{"compound": "Y2SnS4", "space_group": "C2/m", "method": "HSE06 hybrid DFT", "calculated Eg [eV]": 1.48}
{"compound": "orthorhombic Ba₂MgIn", "space_group": "Cmcm", "method": "r2SCAN meta-GGA", "number of 5p electrons per barium atom in filled states": 6.0, "band center ε_5p − EF of occupied Ba states [eV]": -14.43, "number of 5s electrons per indium atom in filled states": 1.7, "band center ε_5s − EF of occupied In states [eV]": -5.20, "number of 5p electrons per indium atom in filled states": 3.6, "band center ε_5p − EF of occupied In states [eV]": -1.18}
{"compound": "orthorhombic CaMgNi", "space_group": "Pnma", "method": "r2SCAN meta-GGA", "number of 3d electrons per nickel atom in filled states": 9.2, "band center ε_3d − EF of occupied Ni states [eV]": -1.31}
{"compound": "Q-phase NaNbO₃", "method": "r2SCAN meta-GGA", "energy above the convex hull [meV per atom]": 0.0, "cohesive energy per atom [eV atom⁻¹]": 5.95, "density [g cm⁻³]": 4.58, "expt.": "NaNbO3 (lueshite, Pbcm): density 4.44 g/cm³"}
{"compound": "orthorhombic Tm₂ReC₂", "space_group": "Pnma", "method": "r2SCAN meta-GGA", "perceptual lightness L*": 71, "redness (a*)": 2, "CIELAB yellow-blue coordinate b*": -1, "C*": 2}
{"compound": "tetragonal Tl₂CuNiF₆", "space_group": "P4/mmm", "method": "r²SCAN+U", "modulus of the Cu atomic spin moment with SO coupling [μ_B]": 0.81, "modulus of the Ni atomic spin moment with SO coupling [μ_B]": 1.74}
{"compound": "monoclinic CaCu₂In₂", "space_group": "C2/m", "method": "r2SCAN meta-GGA", "bulk elastic modulus [GPa]": 62}
{"compound": "Ca3BN3", "space_group": "P63/m", "method": "r2SCAN meta-GGA", "Vzz(Ca) [×10²¹ V/m²]": 5.71, "η of the EFG at Ca": 0.26, "unsigned quadrupole coupling constant (QCC) of Ca [MHz]": 5.63, "Ca NQR frequency ν_NQR (highest line) [MHz]": 1.20, "Vzz(B) [×10²¹ V/m²]": 2.34, "η of the EFG at B": 0.00}
{"compound": "monoclinic KTlGeS₃", "space_group": "C2/m", "method": "r²SCAN+rVV10", "electron density-of-states effective mass [mₑ]": 1.8, "effective density of states in the conduction band at 300 K [cm⁻³]": 5.8e+19, "energy separation to the next conduction band [eV]": 0.91, "hole effective mass [mₑ]": 1.1, "hole density-of-states effective mass [mₑ]": 2.7, "effective density of states in the valence band at 300 K [cm⁻³]": 1.1e+20}
{"compound": "orthorhombic Ba₇Mn₈V₂O₁₀F₂₃", "space_group": "Cmmm", "method": "r²SCAN+U", "distance between the nearest vanadium and oxygen atoms [angstrom]": 1.69, "distance between the nearest manganese and oxygen atoms [angstrom]": 1.90, "distance between the nearest manganese and fluorine atoms [angstrom]": 2.00, "distance between the nearest barium and fluorine atoms [angstrom]": 2.61}
{"compound": "ErPt4In", "space_group": "F-43m", "method": "r2SCAN meta-GGA", "remark": "metallic, and in good metals electrons carry most of the heat", "ratio of bulk modulus to shear modulus": 3.03, "longitudinal sound velocity [km/s]": 4.02, "transverse wave speed cT [km/s]": 1.92, "average acoustic velocity [km/s]": 2.16, "Debye temperature TD [K]": 246, "minimum lattice thermal conductivity κ_min [W/m·K]": 0.64}
{"compound": "tetragonal LaYCr₂O₈", "space_group": "I4̄m2", "method": "r²SCAN+U", "linear pressure coefficient of Eg [meV/GPa]": 3.0, "calculated V(dE_g/dV) [eV]": -0.36, "calculated volume deformation potential of the minimum direct band gap [eV]": -0.15, "fractional change in magnetic moment per fractional change in volume": 0.27, "bulk modulus (K) [GPa]": 121}
{"compound": "Sc2MgPd2Zn2", "space_group": "C2/m", "method": "r2SCAN meta-GGA", "interband contribution to ε2 at 0.5 eV": 82, "interband contribution to ε2 at 0.75 eV": 48, "interband contribution to ε2 at 1 eV": 37, "interband contribution to ε2 at 1.25 eV": 28, "interband contribution to ε2 at 1.5 eV": 19, "interband contribution to ε2 at 2 eV": 14}
{"compound": "tetragonal YSc₂Mg₅", "space_group": "I4/mmm", "method": "r2SCAN meta-GGA", "remark": "metallic, and in good metals electrons carry most of the heat", "ratio of bulk modulus to shear modulus": 1.54, "longitudinal sound velocity [km/s]": 5.76, "transverse wave speed cT [km/s]": 3.40, "average acoustic velocity [km/s]": 3.77, "Debye temperature TD [K]": 389, "minimum lattice thermal conductivity κ_min [W/m·K]": 0.84}
{"compound": "monoclinic Zr₅S₂", "space_group": "C2/c", "method": "r2SCAN meta-GGA", "spectral reflectance R(λ) at 450 nm [%]": 54, "spectral reflectance R(λ) at 550 nm [%]": 56, "spectral reflectance R(λ) at 633 nm [%]": 57, "spectral reflectance R(λ) at 650 nm [%]": 57}
{"compound": "orthorhombic YPb₂", "space_group": "Cmcm", "method": "r2SCAN meta-GGA", "DOS(EF) [per eV per atom]": 0.45}
{"compound": "tetragonal ZrMn₄As₂", "space_group": "P4₂/mnm", "method": "r2SCAN meta-GGA", "plasma frequency [eV]": 2.13, "root-mean-square Fermi velocity [×10⁵ m/s]": 1.87, "ρλ [×10⁻¹⁶ Ω m²]": 22.7, "min. plasma freq. [eV]": 1.96, "maximum plasma frequency [eV]": 2.21, "figure of merit ρλ along the optimal transport axis [×10⁻¹⁶ Ω m²]": 20.8}
{"compound": "orthorhombic Ra₂UO₄", "space_group": "Pbam", "method": "r²SCAN+U", "modulus of the U atomic spin moment with SO coupling [μ_B]": 1.52}
{"compound": "orthorhombic YbPtSi", "space_group": "Pnma", "method": "r2SCAN meta-GGA", "spectral reflectance R(λ) at 450 nm [%]": 41, "spectral reflectance R(λ) at 550 nm [%]": 47, "spectral reflectance R(λ) at 633 nm [%]": 49, "spectral reflectance R(λ) at 650 nm [%]": 51}
{"compound": "monoclinic MnNi₄Sb", "space_group": "C2/m", "method": "r2SCAN meta-GGA", "maximum ρλ over the transport axes [×10⁻¹⁶ Ω m²]": 26.2}
{"compound": "monoclinic Y₃CoSn", "space_group": "P2₁/m", "method": "r2SCAN meta-GGA", "density of states at the Fermi energy including spin-orbit interaction [per eV per atom]": 0.45}
{"compound": "monoclinic Ba₃AsP", "space_group": "P2₁/c", "method": "r²SCAN+rVV10", "elastic stiffness C44 [GPa]": 14.8, "elastic stiffness C55 [GPa]": 8.9, "elastic stiffness C66 [GPa]": 13.1, "elastic stiffness C15 [GPa]": 1.1, "elastic stiffness C25 [GPa]": -2.2, "elastic stiffness C35 [GPa]": 0.7}
{"compound": "tetragonal Sr₂Pd₅Cu₂Bi", "space_group": "P4/mbm", "method": "r2SCAN meta-GGA", "E_f [eV atom⁻¹]": -0.49}
{"compound": "orthorhombic Zr₂Ag", "space_group": "Cmcm", "method": "r2SCAN meta-GGA", "spectral reflectance R(λ) at 450 nm [%]": 55, "spectral reflectance R(λ) at 550 nm [%]": 57, "spectral reflectance R(λ) at 633 nm [%]": 62, "spectral reflectance R(λ) at 650 nm [%]": 62}